Computed values

Formula  Space group  System  Method  Remark  Result
zinc-blende InP  F-43m  Au on In's site, neutral, 2 unpaired electrons  r2SCAN  sensitive to a small gap between the defect's levels  on-site IFC of Au (softest axis) 4.2 eV/Å²; middle eigenvalue of the on-site force-constant matrix of Au 4.2 eV/Å²; largest eigenvalue of the on-site force-constant matrix of Au 6.3 eV/Å²
cubic C  Fd-3m  Au_C, uncharged, 3 unpaired e⁻  PBEsol  from a small supercell, whose images affect the defect strongly  onsite force constant Φii of the gold atom along any direction 41.0 eV/Å²